Calculated properties

amorphous InGaZnO4 of low density (5.53 g/cm³), O atom (bonded to 1 In, 1 Ga and 1 Zn; 2.62 Å from the defect) at an O vacancy holding two H (charge 0; as two H on metals; the missing O was bonded to 2 In, 1 Ga and 1 Zn; nearest metals Ga at 1.7 Å, Zn at 2.1 Å, In at 2.5 Å, In at 2.8 Å and Ga at 2.9 Å) | DFT (r2SCAN) (remark: not checked against measurements; a learned potential made the glass; with the core hole its sign may differ) | initial-state O 1s core-level binding energy shift relative to the O average in the defect-free film: -0.38 eV | ΔEB(O 1s, initial state) with respect to the same site in the defect-free cell: -0.23 eV